{"compound": "the gas-phase reaction GeCl2(NH2)2 → GeCl2(NH2) + NH2", "method": "a collision-limit estimate on ωB97M-V//PBE0-D3(BJ)", "remark": "not checked against measurements", "upper-bound log10 k(p→∞) at 200 °C, with k in s⁻¹": -20.3, "upper-bound log10 k(p→∞) at 300 °C, with k in s⁻¹": -13.5, "upper-bound log10 k(p→∞) at 400 °C, with k in s⁻¹": -8.8}
{"compound": "WS2", "system": "recoiling S atom, 2H polytype, bonded to 3 W, 150-atom cell at 0 K, at r2SCAN+rVV10's lattice, kicked about 3° off the line of one of its bonds, towards that neighbour, 3° from pointing at a bonded neighbour, 47° from the c axis, on a line that passes 0.1 Å from the W atom 2.4 Å ahead, one trajectory after a recoil of 17.2 eV", "method": "r²SCAN molecular dynamics", "time of maximum E_pot [fs]": 11.9, "displacement of the primary knock-on atom from its lattice site at maximum potential energy [angstrom]": 0.88, "closest approach between any two sulfur atoms in the cell [angstrom]": 1.76, "closest approach between any sulfur atom and any tungsten atom in the cell [angstrom]": 1.58, "closest approach between any two tungsten atoms in the cell [angstrom]": 2.54}
{"compound": "reaction TiCp(NH)Cl3* → TiCp(NH)Cl2* + Cl* on N/Ti-terminated TiN(100)", "method": "harmonic transition-state theory on r²SCAN+rVV10//rev-vdW-DF2", "remark": "the same calculation in rev-vdW-DF2 missed its lab check on barriers", "log10 of the forward rate coefficient in s⁻¹ at 200 °C": 7.4, "log10 of the forward rate coefficient in s⁻¹ at 300 °C": 8.4, "log10 of the forward rate coefficient in s⁻¹ at 400 °C": 9.1, "log10 of the reverse reaction rate per site in s⁻¹ at unit coverages and 300 °C": 8.5}
{"compound": "unsupported 6-cation-layer Hf0.5Zr0.5O2 (010) slab cleaved from the monoclinic P21/c phase", "system": "Hf and Zr in alternate planes, with 1 × (3 O replaced by 2 N) on each face per 27 Å² cell", "method": "HSE06 on r²SCAN+rVV10 geometries", "remark": "not checked against measurements; the k-mesh can miss a band edge", "electron affinity χ referenced to the bulk CBM on the side with the higher vacuum level [eV]": 3.60, "Eea relative to the bulk conduction-band edge (face with the lower vacuum energy) [eV]": 1.33}
{"compound": "gas-phase conversion of ZrCl4 to Zr(CH3O)Cl3 via protonolysis by CH3OH with release of HCl", "method": "ωB97M-V//ωB97X-D3(BJ)", "remark": "this method missed its lab check on transition metals' reaction enthalpies", "molar reaction enthalpy ΔrH at T = 298 K [kJ mol⁻¹]": -9.4, "Gibbs free energy of reaction at 100 °C and 1 bar [kJ mol⁻¹]": -7.8, "Gibbs free energy of reaction at 200 °C and 1 bar [kJ mol⁻¹]": -6.7, "Gibbs free energy of reaction at 300 °C and 1 bar [kJ mol⁻¹]": -5.7, "Gibbs free energy of reaction at 400 °C and 1 bar [kJ mol⁻¹]": -4.6}
{"compound": "CsCl-type RuAl(110) / about 5 Å of melt-quenched TaN / CsCl-type RuAl(110) junction", "system": "the lowest in energy of 3 small samples, listed from the bottom up, close-packed rows parallel", "method": "r²SCAN + Landauer transport", "remark": "this method missed its lab check on sharp joins of pure metals; a learned potential made the glass; the film has reacted with the leads; it has moments that may be an artifact", "resistance–area product (RA) [fΩ m²]": 3.88, "mean electron reflection probability [%]": 84.1, "specific Landauer conductance (per unit area) [×10¹⁵ S/m²]": 0.2168}
{"compound": "gaseous W(NtBu)2", "system": "name: bis(tert-butylimido)tungsten", "method": "binary-encounter-Bethe (BEB) theory on Hartree-Fock orbitals with an ωB97M-V threshold", "remark": "not checked against measurements; Hartree-Fock's electronic state may differ from DFT's; spin-contaminated", "Maxwellian electron-impact ionization rate coefficient at Te = 2 eV [m³/s]": 1.6e-15, "Maxwellian electron-impact ionization rate coefficient at Te = 3 eV [m³/s]": 8.6e-15, "Maxwellian electron-impact ionization rate coefficient at Te = 5 eV [m³/s]": 4.6e-14, "Maxwellian electron-impact ionization rate coefficient at Te = 10 eV [m³/s]": 2.2e-13}
{"compound": "amorphous InZnO_x (In/Zn = 1/3)", "system": "In atom (bonded to 4 O; to 5 O without the defect; 2.16 Å from the defect) at an O vacancy holding two H (charge +2; as one H on metal and a hydroxyl; the missing O was bonded to 3 In and 1 Zn; nearest metals Zn at 2.1 Å, In at 2.1 Å, In at 2.2 Å, In at 2.7 Å and Zn at 2.8 Å)", "method": "HSE06 on r²SCAN geometries", "remark": "such values missed their lab check, which had only other elements; a learned potential made the glass", "C_Q(¹¹⁵In) [MHz]": -293}
{"compound": "O diffusion in bulk Mo", "method": "DFT-PBEsol", "remark": "the same calculation in r2SCAN missed its lab check; the saddle lies below the minimum in this method, so it's no true barrier", "Q (formation + migration) [eV]": -0.07}
{"compound": "3C-silicon carbide", "system": "Gd_C defect, charge +3, Gd relaxed off the site, no free-carrier scattering, 1e20 defects/cm³, 300 K, relaxation-time approximation", "method": "PBEsol (partly with r²SCAN force constants) + T-matrix and Boltzmann transport", "remark": "the same calculation in r2SCAN missed its lab check on dopants that give free carriers; the defect's scattering is probably a little low; may not be converged in the phonon mesh; from a small supercell, whose images affect the defect strongly", "vibrational frequency below which modes carry 50% of the phonon heat flux [THz]": 3.2, "phonon mean free path at 50% cumulative thermal conductivity [nm]": 130}
{"compound": "[Zr(OH)5(H2O)]⁻ in aqueous solution", "system": "octahedral, singlet", "method": "ωB97M-V/SMD//B3LYP-D4 with 12 explicit outer waters", "average combined charge of the outer solvating waters in the intrinsic atomic orbital scheme [e]": -0.36}
{"compound": "amorphous phase of In-Ga-Zn-O with 4:1:1 cation stoichiometry", "system": "O atom (bonded to 1 In, 1 Ga and 1 Zn; 2.99 Å from the defect) at interstitial H (charge -1; as a hydroxyl; nearest metals In at 2.4 Å, Zn at 2.6 Å, In at 2.8 Å, In at 2.8 Å and In at 3.1 Å)", "method": "DFT-r2SCAN", "remark": "such values missed their lab check; a learned potential made the glass; metals trap two of the electrons, and in HSE06 such forms are almost never as stable as charge +1; includes a lasting rearrangement of the glass", "¹⁷O C_Q [MHz]": 4.13, "EFG asymmetry parameter η": 0.55}
{"compound": "SiI3N(C(CH3)(NCH3))(CH3)* → SiI2N(C(CH3)(NCH3))(CH3)* + I* on the Ni-terminated δ-Ni2Si(100) surface (b < a < c)", "method": "rev-vdW-DF2", "remark": "this method missed its lab check; a lower, chelated state may have been missed", "forward activation barrier from the adsorbed reactant [eV]": 0.16}
{"compound": "F_i at the tetragonal MoSi2(110)/Ta-terminated WC-type TaN(0001) coincidence-lattice interface", "system": "most stable site, one solute atom per 0.71 nm², matched at 4:9 surface cells, rotated by 0.1°, TaN strained by 2.8% and 2.5%", "method": "DFT-r2SCAN", "remark": "an idealized interface, with no sites tried inside the TaN", "closest F-Ta separation at the solute atom [angstrom]": 2.00, "closest F-N separation at the solute atom [angstrom]": 2.47, "closest F-Si separation at the solute atom [angstrom]": 2.67, "closest F-Mo separation at the solute atom [angstrom]": 2.71, "Bader charge of the fluorine solute [e]": -0.81, "Voronoi atomic volume of segregated F [Å³]": 11.1}
{"compound": "clean GaP(001)-2×4 with mixed dimers", "system": "reaction InCl(g) → InCl* (adsorption of a growth species), 2.36 nm² cell", "method": "r²SCAN+rVV10", "change in the cell's outward dipole (with the molecule adsorbed, from the slab before adsorption) [e Å]": -0.09}
{"compound": "Hf in place of Nb at the 180° domain wall on (11-20) in R3c LiNbO3", "system": "the Y wall, charge -1, defect at (0, 0, 0) of the non-polar parent's rhombohedral cell, one defect per 82 Å² of wall", "method": "PBEsol on r²SCAN+rVV10 geometries", "remark": "not checked against measurements; uncorrected for its images' field, which can attract the wall", "activation energy of the single wall step that crosses the defect, taken in the easier direction [eV]": 0.127, "domain-wall step barrier through the defect, harder direction [eV]": 0.128, "overall energy barrier for the domain wall to pass the defect, easier direction [eV]": 0.244, "largest overall uphill energy for the domain wall to get past the defect, harder of the two directions [eV]": 0.246}
{"compound": "dissociation of adsorbed Rh(CH2CHCH2)3 into adsorbed Rh(CH2CHCH2)2(CH2CHCH) and H on NH-precovered Rh(111) (3.8 NH per nm²)", "system": "1.57 nm² cell", "method": "harmonic transition-state theory on RPBE//rev-vdW-DF2", "remark": "may be too fast, as any rise to the separated fragments isn't counted; the reactant is unbound in this method, so this means little", "log10 of the forward rate coefficient in s⁻¹ at 200 °C": 3.8, "log10 of the forward rate coefficient in s⁻¹ at 300 °C": 5.5, "log10 of the forward rate coefficient in s⁻¹ at 400 °C": 6.7}
{"compound": "melt-quenched amorphous InGaZnO4 (quench rate 270 K/ps)", "system": "O atom (bonded to 2 Ga and 2 Zn; 3.61 Å from the defect) at an O vacancy (charge 0; the missing O was bonded to 1 In and 2 Zn; nearest metals Zn at 1.7 Å, Zn at 1.7 Å, In at 2.5 Å, Ga at 3.6 Å and Zn at 3.6 Å)", "method": "DFT-r2SCAN", "remark": "not checked against measurements; a learned potential made the glass; with the core hole its sign may differ", "O 1s binding energy shift in the initial-state approximation, relative to the O mean in the pristine film [eV]": -0.07, "initial-state O 1s core-level binding energy shift relative to the same atom in the defect-free structure [eV]": -0.09}
{"compound": "H-passivated GaN(0001), except at the reaction site", "system": "reaction NH2* + H* → NH3(g) (recombinative desorption) at two neighbouring top atoms (Ga-NH2 and Ga-H), H on three top atoms in four, 1.05 nm² cell", "method": "r²SCAN+rVV10", "remark": "the surface rearranged as it relaxed", "net charge of the reacting H atom from Bader analysis of the transition state [e]": 0.12, "net charge of the reacting N atom from Bader analysis of the transition state [e]": -1.21}
{"compound": "Cl on S's site in free-standing monolayer GeS (puckered)", "method": "r²SCAN+rVV10", "remark": "the same atoms are lower as another defect; not checked against measurements", "ΔHf of the neutral defect from Cl2 gas and α-S [eV]": 0.55}
{"compound": "gas-phase reaction Te(nPr)Cl → TeCl + nPr", "method": "ωB97M(2)//PBE0-D3(BJ)", "remark": "spin-orbit coupling is treated only roughly", "bond dissociation enthalpy (BDE) at 298 K [kJ mol⁻¹]": 224.7}
{"compound": "amorphous Al2O3 with 7.2 OH per nm²", "system": "reaction O-H* + AlMe2(OiPr) → O-AlMe2* + iPrOH (AlMe2(OiPr) = isopropoxodimethylaluminium) at a full inhibitor layer of acetylacetone (enol) (bound by Hacac + OH* → C5H7O2* + H2O; 3.6 per nm²), 1.11 nm² cell", "method": "ωB97M-V//r²SCAN+rVV10", "remark": "not checked against measurements; one patch of a glass that a learned potential made; the slab has a lower form", "ETS − E(separated reactants) [eV]": 0.55, "energy barrier with respect to the adsorbed state [eV]": 2.22, "change in transition-state energy on inhibition, inhibited minus uninhibited, most favourable site on each surface [eV]": 2.88, "ΔE_rxn (separated reactants → adsorbed products) [eV]": -0.59, "ΔEr for non-interacting reactants going to non-interacting products [eV]": -0.93}
{"compound": "C interstitial near the SiO2/4H-SiC(11-20) interface", "system": "2.2 Å into the amorphous SiO2 from interface 1, bonded to 1 O + 1 Si at charge +2, bonded to 1 O + 2 Si at charge -2, Fermi level at the VBM of 4H-SiC, against graphite", "method": "DFT-r2SCAN", "remark": "one site in one model; includes a wider rearrangement of the stack; not checked against measurements", "formation energy of the +1 charge state [eV]": 3.99, "formation energy of the 0 charge state [eV]": 4.02, "formation energy of the -1 charge state [eV]": 6.96}
{"compound": "reaction cyclo[CH(SiI2)CHCHCHCH]* → (Cp)* + SiI2* on Si-terminated NbSi2(10-12)", "method": "r²SCAN+rVV10//rev-vdW-DF2", "remark": "the same calculation in rev-vdW-DF2 missed its lab check; a bond is so stretched that an adsorbate may be little more than its pieces; further bonds break past the saddle", "forward activation barrier from the adsorbed reactant [eV]": 1.27}